When clathrate-I Ba4Au3Ge20 is calculated with r²SCAN+rVV10, the crystal density is 6.86 g/cm³, the energy relative to the most stable decomposition products is -29 meV atom⁻¹, the cohesive energy is 4.14 eV/atom and the N(EF) is 0.28 per eV per atom.